First-principles data

| Formula | System | Method | Remark | Result |
|---|---|---|---|---|
| atomic Br adsorbed on Al/Sc-terminated Al3Sc(111) precovered with 12.1 N per nm² | 1.16 nm² cell | rev-vdW-DF2 | this method missed its lab check on clean surfaces; the surface itself rearranges; the layer rearranges into a lower form than its reference; an adsorbed state may be short-lived; the layer has a lower arrangement that the search missed; may include a further rebuilding of the surface | adsorption energy (negative values indicate binding) -4.19 eV; adsorption energy relative to that on the clean surface (positive = destabilized) -0.64 eV |
| SiH2(NMe2)2 adsorbed on bare NiAl(110) | non-dissociative adsorption, θ = 1.08 nm⁻² | rev-vdW-DF2 | the same calculation in r2SCAN+rVV10 missed its lab check | E_ads (negative for stable adsorption) -1.84 eV |
| CF3COOH on clean α-MoO3(010) | non-dissociative adsorption, θ = 0.77 nm⁻² | r2SCAN+rVV10 | not checked against measurements | E_ads (negative for stable adsorption) -0.52 eV |
| F adatom on Ru(0001) precovered with 3.9 C atoms per nm² | 1.02 nm² of surface per periodic cell | r2SCAN+rVV10//rev-vdW-DF2 | the same calculation in rev-vdW-DF2 missed its lab check on clean surfaces; the search may have missed a lower arrangement of the layer | adsorption energy (negative values indicate binding) -3.94 eV; adsorption energy relative to that on the clean surface (positive = destabilized) 0.28 eV |
| H2S on Si0.5Ge0.5(100)-(2×1):H, one H on every dimer atom | non-dissociative adsorption, θ = 0.82 nm⁻² | r2SCAN+rVV10 | not checked against measurements; one random arrangement of the alloy | E_ads (negative for stable adsorption) -0.22 eV |
| adsorbed CO2 on Ni/Si-terminated NiSi(111) | - | RPBE//rev-vdW-DF2 | the same calculation in rev-vdW-DF2 missed its lab check | adsorption energy (negative values indicate binding) -0.30 eV; formation energy referenced to gas-phase H2O, CH4 and H2 1.72 eV |
| InMe3 adsorbed on Si(100)-(2×1), with one H on each dimer atom | non-dissociative adsorption, θ = 0.85 nm⁻² | HSE06-D3//r2SCAN+rVV10 | not checked against measurements; at best metastable, as a reacted form is lower in r2SCAN+rVV10 | E_ads (negative for stable adsorption) -0.63 eV |
| H2O2 adsorbed on bare TiN(100) | coverage 0.86 per nm², intact | rev-vdW-DF2 | the same calculation in r2SCAN+rVV10 missed its lab check; at best metastable, as a reacted form is lower in r2SCAN+rVV10 | E_ads (negative for stable adsorption) -0.84 eV |